Compound & Space group & Case & Functional & Remark & Result \\
\hline
CsYHf2O6 & P-4 & - & r2SCAN0 & - & computed bandgap energy 5.6 eV \\
Zn7CoTe8 & F-43m & temperature: 300, grain: 50 & r2SCAN+rVV10 & - & four-phonon scattering rate of heat-carrying phonons normalized to their total rate at 300 K (Boltzmann equation, r2SCAN functional) 20.9 % \\
MgGeS2 & P-3m1 & - & HSE06+D3 & - & computed direct band gap 0.83 eV; calculated density 3.73 g/cc; E_hull (compound itself excluded from the hull) 98 meV per atom \\
ScHfZrN3 & Imm2 & spin-orbit: if heavy & the Boltzmann equation for a metal (on r2SCAN's electron-phonon coupling, with PBEsol's spin-orbit correction) & - & r2SCAN electron-phonon resistivity at 300 K, SOC-corrected where applicable 12.89 μΩ cm; phonon-limited resistivity at 300 K along the most conductive direction (r2SCAN, with any spin-orbit correction) 11.62 μΩ cm; resistivity along the most resistive direction divided by that along the least resistive (r²SCAN, any spin-orbit correction included) 1.40; conduction-electron mean free path at 300 K calculated with r2SCAN plus any correction for spin-orbit interaction 7.9 nm; r2SCAN Drude scattering time τ of electrons at 300 K, including any SOC correction 7.8 fs; r2SCAN resistivity of a square wire of width 8 nm at 300 K, including any spin-orbit correction 19.6 μΩ cm \\
(100) ε-Bi2O3 surface & - & - & r2SCAN+rVV10 & - & surface formation energy 0.4 J/m2 \\
Ti2CN & R-3m & spin-orbit: if heavy & DFT (r2SCAN) & - & r2SCAN resistivity of a square wire of width 8 nm at 300 K, including any spin-orbit correction 24.1 μΩ cm \\
(100) ZnGa2GeN4 surface & Pmn21 & - & DFT (r2SCAN) & - & surface formation energy 1.9 J/m2 \\
(103) LiBa3GaP2H2S surface & Pmm2 & - & DFT (r2SCAN) & may be polar & surface formation energy 0.5 J/m2 \\